* gaseous Pb(OH)3⁻, singlet, anion of: trihydroxolead: ωB97X-D3(BJ) center-to-ligand Pb-O separation 2.175 angstrom, θ_O-Pb-O 92 °
* gaseous PbOF2⁺, doublet, cation of: difluorooxolead: ωB97X-D3(BJ) Pb-O internuclear distance 2.008 angstrom, center-to-ligand Pb-F separation 1.934 angstrom, θ_F-Pb-F 109 °, smallest ∠(F–Pb–O) 125 °, θ_max(F–Pb–O) 126 °
* gaseous PbOCl⁺, singlet, rearranged, cation of: chlorooxolead: ωB97X-D3(BJ) Pb-O internuclear distance 2.095 angstrom, Pb-Cl internuclear distance 2.648 angstrom, θ(Cl–Pb–O) 40 °
* gaseous Pb(OH)3: PBE0-D3(BJ) interatomic distance between the central lead atom and the oxygen atom of the ligand 2.096 angstrom, q(Pb) of the central atom, IAO 1.26 e, QTAIM charge on the central Pb 1.56 e